Relaxed structures from a DFT study of Ti substituting for Ru at the coincidence interface of RuAl(110) with Si-terminated 3C-SiC(111)

They can include metastable forms and reference structures, such as a clean host or a free molecule. Learned potentials proposed many of the starting structures, and made any amorphous part.

A slab (Al78C80Ru77Si80Ti, net moment 12 μB), relaxed in r2SCAN with the first 66 atoms held:
316
Lattice="-8.9482 8.4365 0 -5.9655 -12.6547 0 0 0 33.66" pbc="T T F"
Si -3.815 -3.89 14.043
Si -0.074 -0.059 14.044
Si -10.504 2.497 14.022
Si -5.266 -9.76 14.102
Si -7.515 -7.658 14.121
Si -4.512 -6.818 14.068
Si -9.772 -5.571 14.098
Si -6.78 -4.674 14.054
Si -11.979 -3.455 14.092
Si -9.026 -2.583 14.074
Si -6.049 -1.75 14.074
Si -3.044 -0.958 14.117
Si -11.249 -0.465 14.066
Si -8.294 0.38 14.081
Si -5.274 1.254 14.079
Si -2.323 2.077 14.072
Si -7.533 3.328 14.097
Si -4.564 4.195 14.066
Si -9.776 5.386 14.07
Si -6.815 6.277 14.053
C -4.012 -8.504 14.644
C -8.513 -4.281 14.636
C -10.742 -2.168 14.622
C -6.299 4.602 14.642
C -7.003 -9.369 14.675
C -9.242 -7.257 14.709
C -3.278 -5.556 14.661
C -11.516 -5.171 14.701
C -5.529 -3.414 14.696
C -2.553 -2.675 14.686
C -7.768 -1.312 14.749
C -4.812 -0.457 14.726
C -10.011 0.809 14.672
C -7.011 1.589 14.706
C -4.04 2.533 14.726
C -9.258 3.713 14.658
C -8.579 6.693 14.696
C -6.235 -6.356 14.803
C -13.73 -3.068 14.751
C -1.851 0.372 14.762
Ru -6.372 -0.106 16.366
Ru -6.388 -4.475 16.504
Ru -9.369 -4.341 16.546
Ru -3.488 -0.151 16.487
Ru -0.463 -0.214 16.475
Ru -9.481 -8.559 16.567
Ru -6.478 -8.618 16.611
Ru -12.351 -4.352 16.628
Ru -3.326 -4.41 16.563
Ru -9.439 -0.077 16.608
Al -11.008 1.851 16.601
Al -7.975 -6.51 16.725
Al -10.937 -6.439 16.668
Al -4.968 -2.362 16.663
Al -13.923 -2.303 16.742
Al -2.024 -2.256 16.685
Al -10.909 -2.214 16.676
Al -7.884 -2.237 16.699
Ru -12.575 -0.149 16.739
Al -7.847 1.945 16.654
Al -4.851 2.02 16.721
Ru -6.439 4.141 16.685
Al -7.944 6.161 16.658
Al -7.885 -10.7 16.758
Al -4.991 -6.472 16.762
Ru -9.382 3.953 16.754
Si -5.339 -9.701 6.504
Si -7.564 -7.611 6.519
Si -4.591 -6.765 6.51
Si -9.779 -5.51 6.52
Si -6.808 -4.666 6.521
Si -3.834 -3.812 6.505
Si -9.023 -2.555 6.514
Si -6.063 -1.706 6.511
Si -3.094 -0.865 6.515
Si -11.295 -0.419 6.507
Si -0.131 -0.042 6.513
Si -8.303 0.4 6.506
Si -5.321 1.243 6.515
Si -2.344 2.082 6.515
Si -10.543 2.509 6.501
Si -7.565 3.346 6.508
Si -4.574 4.193 6.519
Si -9.81 5.456 6.513
Si -6.839 6.286 6.514
Si -12.04 -3.394 6.851
C -7.062 -9.308 7.13
C -4.079 -8.464 7.121
C -9.297 -7.197 7.138
C -6.317 -6.358 7.139
C -3.332 -5.513 7.108
C -11.534 -5.098 7.105
C -8.546 -4.247 7.134
C -5.566 -3.402 7.125
C -13.781 -2.98 7.093
C -2.586 -2.557 7.128
C -10.78 -2.133 7.095
C -7.798 -1.291 7.132
C -4.82 -0.448 7.135
C -1.842 0.392 7.14
C -10.038 0.814 7.122
C -7.056 1.657 7.126
C -4.071 2.503 7.135
C -9.296 3.766 7.12
C -6.311 4.609 7.123
C -8.556 6.716 7.133
Si -7.055 -9.307 9.033
Si -4.072 -8.467 9.028
Si -9.287 -7.205 9.039
Si -6.307 -6.364 9.038
Si -3.326 -5.519 9.012
Si -8.535 -4.254 9.041
Si -5.557 -3.409 9.026
Si -2.583 -2.567 9.027
Si -7.788 -1.297 9.032
Si -4.815 -0.454 9.035
Si -1.84 0.384 9.039
Si -10.035 0.814 9.023
Si -7.051 1.654 9.026
Si -4.067 2.498 9.037
Si -9.293 3.757 9.021
Si -6.312 4.6 9.026
Si -8.555 6.705 9.037
Si -11.528 -5.101 9.067
Si -13.776 -2.983 9.06
Si -10.773 -2.138 9.063
C -6.555 -11.005 9.649
C -11.028 -6.79 9.648
C -5.056 -5.104 9.639
C -13.27 -4.681 9.648
C -2.078 -4.262 9.636
C -12.514 -1.73 9.646
C -9.524 -0.882 9.638
C -11.771 1.224 9.634
C -8.784 2.065 9.641
C -5.801 2.913 9.646
C -8.043 5.014 9.647
C -8.781 -8.895 9.661
C -5.802 -8.059 9.658
C -8.041 -5.947 9.662
C -10.274 -3.838 9.66
C -7.288 -2.992 9.652
C -4.313 -2.146 9.654
C -1.337 -1.307 9.659
C -6.545 -0.036 9.657
C -3.565 0.803 9.664
Si -5.049 -5.112 11.533
Si -2.075 -4.268 11.533
Si -9.524 -0.885 11.546
Si -11.764 1.213 11.535
Si -8.776 2.058 11.541
Si -5.797 2.916 11.546
Si -8.044 5.001 11.55
Si -6.545 -11.003 11.556
Si -8.778 -8.89 11.566
Si -5.79 -8.066 11.565
Si -11.029 -6.793 11.555
Si -8.032 -5.955 11.564
Si -13.264 -4.684 11.553
Si -10.27 -3.843 11.575
Si -7.284 -2.996 11.551
Si -4.31 -2.156 11.552
Si -12.502 -1.734 11.561
Si -1.335 -1.32 11.559
Si -6.543 -0.034 11.559
Si -3.561 0.801 11.565
C -3.81 -3.849 12.146
C -11.251 -0.473 12.144
C -10.515 2.472 12.134
C -5.283 -9.77 12.176
C -7.514 -7.635 12.196
C -4.548 -6.798 12.164
C -9.774 -5.544 12.182
C -6.776 -4.695 12.159
C -12.014 -3.436 12.172
C -9.008 -2.576 12.166
C -6.039 -1.73 12.176
C -3.068 -0.897 12.201
C -0.092 -0.045 12.161
C -8.276 0.367 12.167
C -5.287 1.23 12.178
C -2.311 2.06 12.175
C -7.527 3.307 12.17
C -4.55 4.178 12.154
C -9.775 5.424 12.16
C -6.809 6.278 12.154
Ru -6.448 -10.725 18.744
Al -7.953 -8.584 18.71
Ru -12.398 -6.475 18.739
Ru -3.459 -6.505 18.741
Ru -9.44 -6.447 18.73
Al -13.896 -4.376 18.74
Al -7.913 -4.361 18.676
Al -4.936 -4.38 18.679
Ru -9.408 -2.262 18.695
Ru -6.422 -2.261 18.672
Ru -12.41 -2.234 18.727
Ru -3.475 -2.237 18.695
Al -10.866 -0.155 18.738
Al -4.962 -0.154 18.696
Al -1.944 -0.173 18.728
Al -7.917 -0.147 18.705
Ru -3.437 1.928 18.743
Ru -9.437 2.007 18.664
Ru -6.42 1.952 18.694
Al -4.906 4.069 18.742
Ru -9.422 6.149 18.678
Al -5.026 -8.594 18.826
Ru -6.464 -6.475 18.766
Al -10.94 -4.346 18.761
Al -10.991 4.081 18.792
Al -7.881 4.075 18.833
Ru -9.424 -8.589 20.83
Al -10.917 -6.469 20.848
Ru -12.418 -4.373 20.849
Ru -9.407 -4.359 20.832
Ru -6.44 -4.353 20.81
Ru -3.491 -4.368 20.843
Al -10.903 -2.259 20.828
Al -7.927 -2.25 20.814
Al -4.953 -2.251 20.823
Al -1.974 -2.268 20.819
Ru -3.453 -0.16 20.835
Ru -0.471 -0.17 20.832
Ru -12.388 -0.146 20.841
Ru -9.418 -0.138 20.831
Ru -6.441 -0.149 20.809
Al -4.946 1.947 20.838
Al -10.906 1.967 20.829
Al -7.936 1.963 20.812
Ru -9.43 4.067 20.844
Al -7.928 6.164 20.833
Al -7.922 -10.709 20.869
Ru -6.472 -8.595 20.874
Al -7.939 -6.475 20.863
Al -4.963 -6.489 20.864
Al -13.908 -2.255 20.856
Ru -6.411 4.059 20.865
Al -7.979 -8.59 22.939
Al -4.913 -8.587 22.916
Ru -3.45 -6.472 22.948
Al -10.908 -4.366 22.933
Al -7.924 -4.374 22.944
Ru -12.398 -2.264 22.943
Ru -9.417 -2.252 22.948
Ru -6.442 -2.263 22.938
Ru -3.461 -2.264 22.949
Al -4.959 -0.153 22.932
Al -7.925 -0.149 22.93
Ru -9.421 1.953 22.947
Ru -6.441 1.963 22.948
Al -10.914 4.066 22.939
Al -7.935 4.067 22.939
Ru -9.428 6.177 22.941
Ru -6.44 -10.662 23.018
Ru -12.41 -6.482 22.961
Ru -9.431 -6.473 22.953
Ru -6.445 -6.52 23.014
Al -13.905 -4.367 22.957
Al -4.963 -4.378 22.953
Al -10.927 -0.15 22.965
Al -1.968 -0.149 22.951
Ru -3.467 1.95 22.951
Al -4.924 4.069 22.98
Al -8.035 -6.386 25.049
Al -4.846 -6.375 25.049
Ru -12.382 -4.412 25.042
Ru -9.442 -4.325 25.043
Ru -3.426 -4.323 25.046
Al -13.792 -2.357 25.046
Al -7.911 -2.259 25.046
Ru -9.412 -0.152 25.034
Ru -3.494 -0.199 25.048
Ru -6.447 -0.147 25.037
Al -10.914 1.955 25.046
Al -7.931 1.957 25.041
Ru -9.418 4.062 25.04
Ru -6.454 4.069 25.042
Ru -9.348 -8.595 25.106
Al -10.899 -6.499 25.063
Ru -6.441 -4.391 25.063
Al -4.984 -2.277 25.052
Al -10.928 -2.238 25.053
Al -1.937 -2.245 25.054
Ru -12.491 -0.143 25.096
Ru -0.48 -0.128 25.064
Al -2.076 1.858 25.054
Al -4.952 1.958 25.05
Al -7.956 6.177 25.053
Ti -6.435 -8.589 25.369
Ru -6.44 -10.391 27.017
Ru -6.439 -6.784 27.018
Ru -12.445 -6.438 27.144
Al -7.905 -4.45 27.126
Al -4.95 -4.423 27.123
Al -13.924 -4.292 27.121
Ru -9.384 -2.305 27.14
Ru -3.464 -2.259 27.133
Al -10.851 -0.172 27.136
Al -7.938 -0.173 27.123
Al -4.989 -0.185 27.139
Al -1.969 -0.1 27.126
Ru -6.463 1.943 27.145
Ru -9.406 1.971 27.141
Al -10.88 4.104 27.136
Al -7.931 4.088 27.127
Al -5.014 4.084 27.146
Ru -9.473 -6.461 27.183
Ru -3.38 -6.451 27.17
Al -10.914 -4.371 27.151
Ru -12.356 -2.279 27.176
Ru -6.448 -2.3 27.172
Ru -3.536 1.928 27.177
Ru -9.42 6.216 27.172
Al -8.219 -8.598 27.477
Al -4.66 -8.579 27.476

A slab (Al78C80Ru77Si80Ti, net moment 10 μB), relaxed in r2SCAN with the first 66 atoms held:
316
Lattice="-8.9482 8.4365 0 -5.9655 -12.6547 0 0 0 33.66" pbc="T T F"
Si -3.815 -3.89 14.043
Si -0.074 -0.059 14.044
Si -10.504 2.497 14.022
Si -5.266 -9.76 14.102
Si -7.515 -7.658 14.121
Si -4.512 -6.818 14.068
Si -9.772 -5.571 14.098
Si -6.78 -4.674 14.054
Si -11.979 -3.455 14.092
Si -9.026 -2.583 14.074
Si -6.049 -1.75 14.074
Si -3.044 -0.958 14.117
Si -11.249 -0.465 14.066
Si -8.294 0.38 14.081
Si -5.274 1.254 14.079
Si -2.323 2.077 14.072
Si -7.533 3.328 14.097
Si -4.564 4.195 14.066
Si -9.776 5.386 14.07
Si -6.815 6.277 14.053
C -4.012 -8.504 14.644
C -8.513 -4.281 14.636
C -10.742 -2.168 14.622
C -6.299 4.602 14.642
C -7.003 -9.369 14.675
C -9.242 -7.257 14.709
C -3.278 -5.556 14.661
C -11.516 -5.171 14.701
C -5.529 -3.414 14.696
C -2.553 -2.675 14.686
C -7.768 -1.312 14.749
C -4.812 -0.457 14.726
C -10.011 0.809 14.672
C -7.011 1.589 14.706
C -4.04 2.533 14.726
C -9.258 3.713 14.658
C -8.579 6.693 14.696
C -6.235 -6.356 14.803
C -13.73 -3.068 14.751
C -1.851 0.372 14.762
Ru -6.372 -0.106 16.366
Ru -6.388 -4.475 16.504
Ru -9.369 -4.341 16.546
Ru -3.488 -0.151 16.487
Ru -0.463 -0.214 16.475
Ru -9.481 -8.559 16.567
Ru -6.478 -8.618 16.611
Ru -12.351 -4.352 16.628
Ru -3.326 -4.41 16.563
Ru -9.439 -0.077 16.608
Al -11.008 1.851 16.601
Al -7.975 -6.51 16.725
Al -10.937 -6.439 16.668
Al -4.968 -2.362 16.663
Al -13.923 -2.303 16.742
Al -2.024 -2.256 16.685
Al -10.909 -2.214 16.676
Al -7.884 -2.237 16.699
Ru -12.575 -0.149 16.739
Al -7.847 1.945 16.654
Al -4.851 2.02 16.721
Ru -6.439 4.141 16.685
Al -7.944 6.161 16.658
Al -7.885 -10.7 16.758
Al -4.991 -6.472 16.762
Ru -9.382 3.953 16.754
Si -5.338 -9.701 6.505
Si -7.564 -7.611 6.519
Si -4.591 -6.765 6.51
Si -9.779 -5.51 6.52
Si -6.808 -4.666 6.521
Si -3.834 -3.812 6.505
Si -9.023 -2.555 6.514
Si -6.063 -1.706 6.512
Si -3.094 -0.865 6.515
Si -11.295 -0.419 6.507
Si -0.131 -0.042 6.513
Si -8.303 0.4 6.506
Si -5.321 1.243 6.515
Si -2.344 2.082 6.515
Si -10.543 2.509 6.501
Si -7.565 3.346 6.508
Si -4.574 4.193 6.519
Si -9.809 5.456 6.513
Si -6.838 6.286 6.514
Si -12.04 -3.395 6.851
C -7.062 -9.308 7.13
C -4.078 -8.464 7.121
C -9.297 -7.198 7.138
C -6.317 -6.359 7.139
C -3.332 -5.513 7.109
C -11.534 -5.098 7.105
C -8.546 -4.247 7.134
C -5.566 -3.402 7.125
C -13.781 -2.98 7.093
C -2.586 -2.558 7.128
C -10.78 -2.133 7.096
C -7.798 -1.291 7.132
C -4.82 -0.448 7.136
C -1.841 0.392 7.14
C -10.038 0.814 7.123
C -7.056 1.657 7.126
C -4.071 2.502 7.135
C -9.296 3.766 7.12
C -6.311 4.609 7.123
C -8.556 6.716 7.133
Si -7.054 -9.307 9.033
Si -4.072 -8.467 9.028
Si -9.287 -7.205 9.039
Si -6.307 -6.364 9.038
Si -3.326 -5.519 9.012
Si -8.535 -4.254 9.041
Si -5.557 -3.409 9.026
Si -2.583 -2.567 9.027
Si -7.787 -1.297 9.032
Si -4.814 -0.454 9.035
Si -1.84 0.384 9.039
Si -10.035 0.813 9.023
Si -7.051 1.653 9.026
Si -4.067 2.498 9.037
Si -9.293 3.757 9.021
Si -6.312 4.599 9.026
Si -8.555 6.705 9.037
Si -11.528 -5.102 9.067
Si -13.776 -2.983 9.06
Si -10.773 -2.138 9.063
C -6.555 -11.005 9.649
C -11.028 -6.79 9.648
C -5.056 -5.104 9.639
C -13.27 -4.681 9.648
C -2.078 -4.262 9.636
C -12.514 -1.73 9.646
C -9.524 -0.882 9.638
C -11.771 1.224 9.634
C -8.784 2.065 9.641
C -5.801 2.912 9.646
C -8.043 5.013 9.647
C -8.781 -8.895 9.661
C -5.801 -8.059 9.658
C -8.041 -5.947 9.662
C -10.274 -3.838 9.66
C -7.288 -2.992 9.652
C -4.313 -2.146 9.654
C -1.337 -1.307 9.659
C -6.545 -0.036 9.657
C -3.565 0.803 9.664
Si -5.049 -5.112 11.534
Si -2.075 -4.268 11.533
Si -9.524 -0.886 11.546
Si -11.764 1.212 11.535
Si -8.776 2.058 11.541
Si -5.797 2.916 11.546
Si -8.044 5.001 11.55
Si -6.544 -11.003 11.556
Si -8.778 -8.89 11.566
Si -5.79 -8.066 11.565
Si -11.029 -6.794 11.555
Si -8.032 -5.955 11.564
Si -13.264 -4.684 11.553
Si -10.27 -3.843 11.575
Si -7.284 -2.996 11.551
Si -4.31 -2.156 11.552
Si -12.502 -1.734 11.561
Si -1.335 -1.32 11.559
Si -6.543 -0.034 11.559
Si -3.561 0.801 11.565
C -3.81 -3.849 12.146
C -11.251 -0.473 12.144
C -10.515 2.471 12.134
C -5.283 -9.77 12.176
C -7.514 -7.635 12.196
C -4.548 -6.798 12.164
C -9.774 -5.544 12.182
C -6.776 -4.695 12.159
C -12.014 -3.436 12.172
C -9.008 -2.576 12.166
C -6.039 -1.73 12.176
C -3.068 -0.897 12.201
C -0.092 -0.045 12.161
C -8.276 0.367 12.167
C -5.286 1.23 12.178
C -2.311 2.06 12.175
C -7.527 3.307 12.17
C -4.55 4.177 12.154
C -9.775 5.424 12.16
C -6.808 6.278 12.155
Ru -6.448 -10.725 18.742
Al -7.954 -8.585 18.71
Ru -12.402 -6.478 18.733
Ru -3.461 -6.505 18.737
Ru -9.439 -6.446 18.726
Al -13.896 -4.377 18.742
Al -7.911 -4.359 18.684
Al -4.94 -4.378 18.684
Ru -9.41 -2.262 18.696
Ru -6.422 -2.256 18.669
Ru -12.408 -2.235 18.726
Ru -3.474 -2.238 18.699
Al -10.874 -0.157 18.746
Al -4.962 -0.154 18.698
Al -1.944 -0.174 18.73
Al -7.912 -0.147 18.704
Ru -6.418 1.95 18.696
Ru -3.438 1.926 18.743
Ru -9.435 2 18.658
Ru -9.424 6.151 18.679
Al -5.023 -8.596 18.83
Ru -6.464 -6.479 18.759
Al -10.938 -4.347 18.761
Al -10.991 4.08 18.794
Al -7.884 4.072 18.831
Al -4.9 4.066 18.75
Ru -9.408 -8.59 20.846
Al -10.931 -6.476 20.821
Al -7.936 -6.469 20.848
Al -4.969 -6.487 20.85
Ru -12.413 -4.372 20.85
Ru -9.414 -4.36 20.84
Ru -6.439 -4.354 20.824
Ru -3.488 -4.371 20.849
Al -13.904 -2.259 20.844
Al -10.908 -2.254 20.835
Al -7.919 -2.256 20.811
Al -4.956 -2.256 20.825
Al -1.974 -2.268 20.828
Ru -3.458 -0.161 20.835
Ru -0.472 -0.169 20.835
Ru -9.409 -0.142 20.823
Ru -6.438 -0.147 20.814
Al -10.888 1.961 20.802
Al -7.937 1.962 20.81
Al -4.939 1.951 20.848
Ru -9.43 4.069 20.85
Al -7.928 6.165 20.83
Al -7.93 -10.717 20.859
Ru -6.475 -8.604 20.879
Ru -12.403 -0.146 20.861
Ru -6.417 4.056 20.861
Ru -9.464 -6.477 22.909
Ru -3.415 -6.477 22.9
Al -10.918 -4.353 22.947
Ru -12.424 -2.255 22.947
Ru -9.399 -2.264 22.938
Al -10.899 -0.165 22.944
Al -1.969 -0.163 22.947
Al -7.935 -0.149 22.938
Al -4.95 -0.147 22.941
Ru -9.424 1.961 22.949
Ru -6.449 1.955 22.946
Al -7.93 4.066 22.949
Ru -9.417 6.173 22.946
Ru -6.442 -10.704 22.974
Al -7.927 -8.586 22.999
Al -4.97 -8.58 22.976
Ru -12.404 -6.482 22.959
Ru -6.446 -6.479 22.967
Al -13.893 -4.373 22.955
Al -7.911 -4.375 22.964
Al -4.975 -4.375 22.976
Ru -6.439 -2.257 22.954
Ru -3.476 -2.261 22.956
Ru -3.443 1.951 22.969
Al -10.917 4.08 22.951
Al -4.94 4.052 22.964
Al -8.063 -6.476 24.906
Al -4.819 -6.471 24.896
Ru -12.397 -4.369 25.047
Ru -9.42 -4.359 25.047
Al -10.912 -2.26 25.009
Al -1.957 -2.254 25.047
Ru -12.409 -0.158 25.05
Ru -9.428 -0.155 25.042
Ru -6.452 -0.154 25.029
Ru -3.461 -0.156 25.042
Ru -0.466 -0.153 25.036
Ru -9.423 4.071 25.045
Ru -6.441 4.06 25.046
Al -7.919 -10.695 25.097
Ru -9.423 -8.606 25.071
Al -10.911 -6.487 25.068
Ru -3.457 -4.352 25.054
Al -13.9 -2.256 25.079
Al -7.925 -2.268 25.069
Al -4.968 -2.267 25.084
Al -4.962 1.948 25.052
Al -10.916 1.963 25.06
Al -7.946 1.957 25.061
Al -7.919 6.174 25.066
Ru -6.439 -8.435 25.278
Ru -6.442 -4.511 25.253
Ti -6.434 -6.491 27.021
Ru -9.259 -6.507 27.147
Ru -3.622 -6.46 27.138
Al -13.875 -4.388 27.134
Al -10.874 -4.45 27.135
Ru -12.315 -2.333 27.149
Ru -9.504 -2.201 27.147
Al -5.001 -0.185 27.128
Al -10.947 -0.082 27.131
Al -7.955 -0.14 27.129
Al -1.921 -0.124 27.131
Ru -6.458 1.949 27.146
Al -10.927 4.075 27.134
Al -7.933 4.066 27.124
Al -4.944 4.052 27.142
Ru -9.413 6.177 27.147
Ru -6.407 -10.721 27.185
Al -8.064 -8.782 27.225
Al -4.791 -8.753 27.211
Ru -12.387 -6.502 27.169
Al -8.076 -4.223 27.199
Al -4.824 -4.187 27.203
Ru -6.475 -2.242 27.18
Ru -3.398 -2.18 27.162
Ru -3.525 1.869 27.17
Ru -9.443 1.976 27.163
